Calculated properties

β-Si3N4 [P63/m], P on Si's site next to Ti on Si's site, charge 0, spin 1/2, about C1 symmetry
functional: DD-PBE0 on HSE06 geometries
total nitrogen spin population: 0.10 electrons
total phosphorus spin population: 0.01 electrons
total silicon spin population: 0.06 electrons
total titanium spin population: 0.83 electrons

α-quartz SiO2 [P3221], N on O's site next to S on O's site, charge 0, spin 1/2, about C1 symmetry
functional: r2SCAN on HSE06 geometries
total nitrogen spin population: 0.73 electrons
total oxygen spin population: 0.08 electrons
total sulfur spin population: 0.18 electrons
total silicon spin population: 0.01 electrons

sinoite (Si₂N₂O), Si-site Sc, q = 0, S = 1/2, approximately C1 symmetry
functional: DD-PBE0 on HSE06 geometries
total nitrogen spin population: 0.94 electrons
total oxygen spin population: 0.06 electrons
total scandium spin population: -0.01 electrons
total silicon spin population: 0.00 electrons